Calculated properties

Mn2 Pt1 W1 [P4/mmm] was studied in DFT-LDA, where its heat of formation equals -0.12 eV per atom.
Within DFT-LDA, As1 La4 Te3 [Cmmm] is found to have a heat of formation of -1.63 eV per atom.
Li2Sn2Se3 [C2/m] was studied in r2SCAN meta-GGA, where its heat of formation equals -0.83 eV per atom.
Within r2SCAN meta-GGA, VTaNbC3 [P4mm] is found to have a heat of formation of -0.63 eV per atom.